Q: What does optB88-vdW give for SnAl<sub>5</sub> intermetallic in C2/m, #12?
A: The calculated band gap is 0.0 eV.

Task: estimate the rev-vdW-DF2 result for the rhenium telluride ReTe<sub>2</sub> in R3m, #160.
Answer: density of states at the Fermi level 0.794 states/eV per atom and mean Fermi velocity 2.556 10⁵ m/s